Computed values

HISS gives the (110) surface of Rh4PtAl5 (P4/mmm) (6.2 Å film) (remark: doubtful: it includes the strain energy of another functional's geometry) a specific surface energy of 2.01 J/m².